First-principles data

According to r²SCAN, Sc<sub>27</sub>GeN<sub>24</sub> [P4mm] has a net magnetic moment of 0.0 μB/atom. According to an estimate of Ce³⁺'s light (r2SCAN+U ΔSCF and a learned potential's force constants), LaYO<sub>3</sub> (lanthanum yttriate) [Ibca] has an estimated Stokes shift of Ce³⁺ of 0.52 eV and an estimated width of each of Ce³⁺'s two emission bands at 300 K of 311 meV. At the r²SCAN level, MgAl4GeN6 [Pmn21] shows a bulk modulus of 195 GPa. At the r2SCAN+U level, Li<sub>3</sub>Cr<sub>2</sub>VO<sub>6</sub> [C2/m] shows a volume of 9 Å³/atom. According to r²SCAN, ThCu<sub>2</sub>Si<sub>2</sub> [I4/mmm] has a net magnetic moment of 0.0 μB/atom. According to r2SCAN+U, Mg6NiO8 [Fm-3m] has a bulk modulus of 155 GPa. At the r2SCAN+rVV10 level, Sr<sub>9</sub>In<sub>2</sub>As<sub>6</sub>Te<sub>3</sub> [C2/m] shows a density of 4.76 g/cm³, an energy above competing phases of 40 meV/atom and a cohesive energy of 3.85 eV/atom. At the r²SCAN level, Be<sub>3</sub>BN<sub>3</sub> [P6<sub>3</sub>mc] shows a formation energy of -1.1 eV/atom. At the r2SCAN+U level, Cu<sub>2</sub>Sc<sub>2</sub>O<sub>5</sub> [Pna2<sub>1</sub>] shows a density of 4.89 g/cm³ and an energy above competing phases of 27 meV/atom. According to HSEsol, Ba<sub>7</sub>EuZr<sub>2</sub>Ti<sub>6</sub>O<sub>24</sub> [R3m] has a formation energy of -3.4 eV/atom. According to r2SCAN, against HSE06's band edges, the chlorine interstitial in double perovskite calcium magnesium tungstate has a defect's donor level, below the conduction-band bottom of 2.79 eV, a defect's acceptor level, above the valence-band top of 3.24 eV and a defect's deepest level, from the nearer band edge of 2.06 eV. At the r2SCAN+rVV10 level, stannite-type Cu2HgSnTe4 shows a volume of 30 Å³/atom. At the r2SCAN+rVV10 level, Ag<sub>2</sub>SiAs<sub>2</sub> [I-42d] shows a shear modulus of 27 GPa and a Young's modulus of 72 GPa. According to r²SCAN, the (11-1) facet of CaLaAlHfO<sub>6</sub> [Pc] has a surface energy of 1.6 J/m2. At the r²SCAN level, the (22-1) facet of Li<sub>8</sub>Th<sub>3</sub>ZrTe<sub>12</sub> [C2] shows a surface energy of 0.3 J/m2. According to r²SCAN, ordered Pt<sub>3</sub>Ge<sub>0.5</sub>Si<sub>0.5</sub> [I-42m] has a density of 17.57 g/cm³, an energy above competing phases of 63 meV/atom, a cohesive energy of 5.73 eV/atom and a states at Fermi level of 0.19 per eV per atom.